HSE06-D3(BJ)//r2SCAN+rVV10 predicts that the reaction Ni(PMe3)2* + 2 Cl* → Ni vacancy + NiCl2(PMe3)2(g) at a top Ni atom (originally bonded to 5 Cl) on (101̄4) surface of NiCl₂ (1.44 nm² cell) (remark: not checked against measurements; another spin state is close in energy) has a desorption energy of the etch product of 1.95 eV. harmonic transition-state theory on r2SCAN+rVV10//rev-vdW-DF2 gives CH₃NH₂* dissociation to CH₃NH* + H* at the (0001) surface of cobalt (remark: the same calculation in rev-vdW-DF2 missed its lab check on barriers) a log10 of the forward rate constant in s⁻¹ (200 °C) of 2.9, a log10 of the forward rate constant in s⁻¹ (300 °C) of 4.7, a log10 of the forward rate constant in s⁻¹ (400 °C) of 5.9, a log10 of the backward rate constant in s⁻¹ (300 °C, per site at unit coverages) of 2.5 and a log10 of the reaction probability per collision from the gas (300 °C) of -2.3. r2SCAN+rVV10 gives the reaction C2F3O2* → CF3* + CO2 at a full inhibitor layer of CF3COOH (bound by CF3COOH → C2O2F3* + ½ H2; 6.3 per nm²) on clean Ru(0001) surface (1.57 nm² cell) (remark: this method missed its lab check on layers' densities and losses; other bonds change too) an activation barrier of 2.06 eV and a reaction energy (to the separated products) of 0.23 eV. r2SCAN + transition-state theory with r2SCAN vibrations gives IrSi in Pnma (0.2 at.% excess Si) (remark: this method missed its lab check on diffusion in compounds; the perfect crystal would probably distort at 0 K; a lower path may exist; the crystal distorts easily, so it may depend on the cell; may not be converged with the cell's size) a Arrhenius activation energy at 300 °C of the net-transport (not tracer) diffusivity of Ir (along b) of 2.53 eV, a log10 of the net-transport (not tracer) diffusivity of Ir in cm²/s at 100 °C (along b) of -40.8, a log10 of the net-transport (not tracer) diffusivity of Ir in cm²/s at 300 °C (along b) of -28.8, a log10 of the net-transport (not tracer) diffusivity of Ir in cm²/s at 400 °C (along b) of -25.5, a prefactor of the net-transport (not tracer) diffusivity of Ir (along b) of 3e-07 cm²/s and an activation volume of the net-transport (not tracer) diffusivity of Ir (along b) of 1.10 atomic volumes. DD-PBE0 gives an interstitial N2 molecule in amorphous In-Zn oxide (In:Zn = 1:3) (at a site beside a void where it rests at charge 0 as an N2 molecule, with N bonded to Zn at 2.50 Å, and N bonded to no metal, Fermi level at the conduction band minimum, against N2 gas) (remark: a learned potential made the glass; not checked against measurements; without dispersion; one site in one model) a formation energy (charge 0) of 1.41 eV. transition-state theory on r2SCAN-D4//PBE0-D3(BJ) gives the gas-phase reaction BiPh3 + H2O → BiPh2(OH) + C6H6 (remark: not checked against measurements; the barrier from the reactants' complex may be much higher) a log10 of the rate per molecule in s⁻¹ under 100 Pa of the co-reactant (200 °C) of -10.1, a log10 of the rate per molecule in s⁻¹ under 100 Pa of the co-reactant (300 °C) of -7.9 and a log10 of the rate per molecule in s⁻¹ under 100 Pa of the co-reactant (400 °C) of -6.3. r2SCAN-D4/SMD//B3LYP-D4 predicts that the reaction of the OH⁻ anion with Si(OSiH₃)₂Cl–OSiH₃ (model compound for SiO₂) that cleaves the Si–O linkage in water (3 further explicit waters, etchant at 1 mol/L, associative path) (remark: this method missed its lab check) has a Gibbs energy of the reactant complex relative to the separated reactants (25 °C) of 39.6 kJ/mol, a Gibbs energy of the first transition state relative to the separated reactants (Si-O forms and H transfer, 25 °C) of 58.3 kJ/mol, a Gibbs energy of the intermediate relative to the separated reactants (adduct, 25 °C) of -8.1 kJ/mol, a Gibbs energy of the second transition state relative to the separated reactants (Si-O breaks and H transfer, 25 °C) of 29.9 kJ/mol and a Gibbs energy of the product complex relative to the separated reactants (25 °C) of -23.2 kJ/mol. HSE06 on r2SCAN geometries gives an O atom (bonded to 1 In and 3 Zn; 3.58 Å from the defect) at an O vacancy holding one H (charge +1; as H on metal; the missing O was bonded to 2 In, 1 Ga and 1 Zn; nearest metals In at 2.1 Å, In at 2.3 Å, Ga at 2.3 Å, Zn at 3.0 Å and Zn at 3.4 Å) in amorphous oxide with a metal composition of In:Ga:Zn = 2:1:3 (remark: such values missed their lab check; a learned potential made the glass) a quadrupole coupling C_Q of ¹⁷O of -1.88 MHz. PBE0-D3(BJ) predicts that the gas-phase reaction MoCpH(CO)3 + H2 → MoH2(CO)3 + CpH (remark: not checked against measurements) has a reaction enthalpy at 298 K of 312.8 kJ/mol and a reaction entropy at 298 K and 1 bar of 62 J/(mol K). harmonic transition-state theory on RPBE//rev-vdW-DF2 gives the reaction cyclo[CH(SiCl)CHCHCHCH]* → (Cp)* + SiCl* on Si-terminated Mo3Si(110) (remark: the barrier may be far too high, as the path may not begin at the reactant's lowest pose) a log10 of the forward rate constant in s⁻¹ (200 °C) of 8.4, a log10 of the forward rate constant in s⁻¹ (300 °C) of 9.4, a log10 of the forward rate constant in s⁻¹ (400 °C) of 10.2 and a log10 of the backward rate constant in s⁻¹ (300 °C, per site at unit coverages) of 6.1. r2SCAN-D4//ωB97X-D3(BJ) predicts that the gas-phase dissociative electron attachment e⁻ + SnMe3(NC4H8) → SnMe2(NC4H8) + CH3⁻ (ligand: pyrrolidino) (remark: not checked against measurements) has a thermochemical threshold energy at 0 K of 2.61 eV. vdW-DF2 predicts that imidazole adsorbed on bare Cu(111) (coverage 1.14 per nm², intact) has a shortest bond from adsorbate N to surface Cu of 2.14 Å.